Calculated properties

Sc2MoN2O2 in P-6m2, No. 187, lattice parameters set to Y2MoN2O2 values / DFT (PBEsol) / net spin moment: 0.10 μB per atom
KAu3S2 in C2/m, No. 12, uniaxial strain ε = +0.75% along [001] / revPBE+D3(BJ) / calculated energy gap: 1.28 eV
Na2GeO3 in Cmc21, +1.5% biaxial strain in the (001) plane / SevenNet-l3i5 (machine-learned potential) / strain energy: 2.193 meV atom⁻¹ / average in-plane normal stress (+ tensile, − compressive): 1.580 GPa
In4PN3 in P-43m, No. 215 / optB86b-vdW / bulk modulus: 104 GPa